copper telluride (Cu₄Te₃) (R3̄m, No. 166) | r2SCAN | transport spin polarisation Pt (negative for minority spin) 0.00 % | ωp,min over all directions 2.23 eV | largest principal plasma frequency 4.49 eV | ρ × λ 17.9 10⁻¹⁶ Ω m² | minimum ρλ over the transport axes 13.5 10⁻¹⁶ Ω m² | ρλ along the worst axis 51.2 10⁻¹⁶ Ω m²
MgBeSi2As4 (I-42m) | r2SCAN | computed band gap 0.7 eV
Ni₃SiH (R3̄c, No. 167) | r2SCAN | formation energy from the elements -0.3 eV/atom
As₂Te₂Se (P2₁/c, No. 14), temperature: 300 | Boltzmann equation in r2SCAN+rVV10 | mean κ_lat at T = 300 K obtained by solving the phonon Boltzmann equation with r2SCAN force constants 1.06 W/(m K) | worst-direction phonon thermal conductivity kph at 300 K (Boltzmann transport, r2SCAN) 0.38 W/(m K) | ratio of κL in the most conductive direction to that in the least conductive at 300 K (Boltzmann transport, r²SCAN) 4.65 | average phonon linewidth-to-frequency ratio at 300 K from the Boltzmann transport equation with r2SCAN 1.64 % | coherence fraction κC/(κP + κC) at 300 K from r2SCAN BTE calculations 7.75 %
chromium tungsten molybdenum sulfide (CrWMo₂S₈) (Cmcm, No. 63) | HSE06+D3 | mean atomic volume 17 Å^3/atom
titanium tin oxide (Ti₂SnO₅) (Cmcm, No. 63) | r2SCAN | computed band gap 0.7 eV
FeSbTe (P2₁/c, No. 14) | r2SCAN | largest atomic magnetic moment 1.51 Bohr magnetons | magnetization 0.00 T | spin polarization ratio at the Fermi energy (absolute value) 0.00 % | lowest energy among non-FM spin configurations, referenced to FM -44 meV per magnetic atom
YCoC (Pmmm), (012) surface | r2SCAN | surface formation energy 1.7 J m⁻²